Calculated properties

According to r2SCAN+U, Ba₂O₄U (Pbam) has a per-atom electron population of the occupied Ba(5p) states of 5.8, an occupied Ba 5p band centre relative to the VBM of -13.30 eV, a per-atom electron population of the occupied U(6d) states of 1.5, an occupied U 6d band centre relative to the VBM of -4.62 eV, a per-atom electron population of the occupied U(5f) states of 2.8 and an occupied U 5f band centre relative to the VBM of -1.28 eV.
At the r2SCAN+rVV10 level, I₂OPb₂ (C2/m) shows a per-atom electron population of the occupied Pb(6s) states of 1.9, an occupied Pb 6s band centre relative to the VBM of -6.34 eV, a per-atom electron population of the occupied Pb(6p) states of 1.3, an occupied Pb 6p band centre relative to the VBM of -2.57 eV, a per-atom electron population of the occupied O(2p) states of 4.9 and an occupied O 2p band centre relative to the VBM of -2.27 eV.
According to r2SCAN+rVV10, OY₄ (C2/c) has a per-atom electron population of the occupied Y(4d) states of 1.8, a centroid of the occupied Y 4d PDOS (E_F = 0) of -1.12 eV, a per-atom electron population of the occupied O(2p) states of 4.8 and a centroid of the occupied O 2p PDOS (E_F = 0) of -5.74 eV.
According to r2SCAN+rVV10, MgIn15Bi4 (P4/mmm) has a per-atom electron population of the occupied Bi(6p) states of 3.1 and a centroid of the occupied Bi 6p PDOS (E_F = 0) of -2.73 eV.
At the r²SCAN level, LaPtRh (P6̄m2) shows a per-atom electron population of the occupied La(5d) states of 1.9, a centroid of the occupied La 5d PDOS (E_F = 0) of -2.41 eV, a per-atom electron population of the occupied La(4f) states of 0.2, a centroid of the occupied La 4f PDOS (E_F = 0) of -1.63 eV, a per-atom electron population of the occupied Rh(4d) states of 8.4 and a centroid of the occupied Rh 4d PDOS (E_F = 0) of -1.86 eV.
At the r²SCAN level, Ti6AsN4 (Cmcm) shows a per-atom electron population of the occupied Ti(3d) states of 2.7, a centroid of the occupied Ti 3d PDOS (E_F = 0) of -3.12 eV, a per-atom electron population of the occupied As(4s) states of 1.5, a centroid of the occupied As 4s PDOS (E_F = 0) of -12.60 eV, a per-atom electron population of the occupied As(4p) states of 3.8 and a centroid of the occupied As 4p PDOS (E_F = 0) of -4.64 eV.
According to r2SCAN+rVV10, C₁₆H₁₇NO₆ (P1̄) has a per-atom electron population of the occupied N(2p) states of 1.8 and an occupied N 2p band centre relative to the VBM of -8.26 eV.
According to r²SCAN, Ba₂In₃MgPt₄ (P4̄m2) has a per-atom electron population of the occupied Ba(5p) states of 6.0, a centroid of the occupied Ba 5p PDOS (E_F = 0) of -13.61 eV, a per-atom electron population of the occupied Pt(5d) states of 9.3, a centroid of the occupied Pt 5d PDOS (E_F = 0) of -2.95 eV, a per-atom electron population of the occupied In(5s) states of 1.4 and a centroid of the occupied In 5s PDOS (E_F = 0) of -5.76 eV.
At the r2SCAN+rVV10 level, AgSbSr (P6̄2m) shows a per-atom electron population of the occupied Ag(4d) states of 9.9, a centroid of the occupied Ag 4d PDOS (E_F = 0) of -4.91 eV, a per-atom electron population of the occupied Sb(5s) states of 1.7, a centroid of the occupied Sb 5s PDOS (E_F = 0) of -9.55 eV, a per-atom electron population of the occupied Sb(5p) states of 4.6 and a centroid of the occupied Sb 5p PDOS (E_F = 0) of -2.44 eV.
According to r²SCAN, B₃H₁₂U (Fm3̄c) has a per-atom electron population of the occupied U(6d) states of 1.6, an occupied U 6d band centre relative to the VBM of -6.12 eV, a per-atom electron population of the occupied U(5f) states of 3.2, an occupied U 5f band centre relative to the VBM of -0.17 eV, a per-atom electron population of the occupied B(2p) states of 2.6 and an occupied B 2p band centre relative to the VBM of -4.97 eV.
At the r²SCAN level, GaNaP₃Sr₂ (C2/m) shows a per-atom electron population of the occupied Ga(4s) states of 1.0, an occupied Ga 4s band centre relative to the VBM of -7.69 eV, a per-atom electron population of the occupied Ga(4p) states of 2.0, a per-atom electron population of the occupied P(3p) states of 4.4 and an occupied P 3p band centre relative to the VBM of -2.33 eV.
At the r²SCAN level, GeNb₂Sb₂Si (P4̄m2) shows a per-atom electron population of the occupied Si(3p) states of 2.7, a centroid of the occupied Si 3p PDOS (E_F = 0) of -4.13 eV, a per-atom electron population of the occupied Sb(5s) states of 1.5, a centroid of the occupied Sb 5s PDOS (E_F = 0) of -10.05 eV, a per-atom electron population of the occupied Sb(5p) states of 3.2 and a centroid of the occupied Sb 5p PDOS (E_F = 0) of -3.76 eV.
According to r²SCAN, IrNb₂Ti (Ama2) has a per-atom electron population of the occupied Ti(3d) states of 2.8, a centroid of the occupied Ti 3d PDOS (E_F = 0) of -1.60 eV, a per-atom electron population of the occupied Nb(4d) states of 4.3, a centroid of the occupied Nb 4d PDOS (E_F = 0) of -2.20 eV, a per-atom electron population of the occupied Ir(5d) states of 7.8 and a centroid of the occupied Ir 5d PDOS (E_F = 0) of -3.39 eV.
At the r²SCAN level, In2O(AsO4) (P-1) shows a per-atom electron population of the occupied In(5s) states of 0.7, an occupied In 5s band centre relative to the VBM of -4.62 eV, a per-atom electron population of the occupied In(5p) states of 0.8, an occupied In 5p band centre relative to the VBM of -3.63 eV, a per-atom electron population of the occupied As(4s) states of 0.6 and an occupied As 4s band centre relative to the VBM of -9.62 eV.
According to r²SCAN, Hf3Ru2Cu (P4/mmm) has a per-atom electron population of the occupied Hf(5d) states of 3.0, a centroid of the occupied Hf 5d PDOS (E_F = 0) of -2.76 eV, a per-atom electron population of the occupied Ru(4d) states of 7.4, a centroid of the occupied Ru 4d PDOS (E_F = 0) of -2.82 eV, a per-atom electron population of the occupied Cu(3d) states of 9.6 and a centroid of the occupied Cu 3d PDOS (E_F = 0) of -3.47 eV.
According to r2SCAN+U, Mn₂NbO₈Zr (Cmmm) has a per-atom electron population of the occupied Mn(3d) states of 4.8, a centroid of the occupied Mn 3d PDOS (E_F = 0) of -4.72 eV, a per-atom electron population of the occupied Zr(4d) states of 1.7, a centroid of the occupied Zr 4d PDOS (E_F = 0) of -4.78 eV, a per-atom electron population of the occupied Nb(4d) states of 2.5 and a centroid of the occupied Nb 4d PDOS (E_F = 0) of -5.18 eV.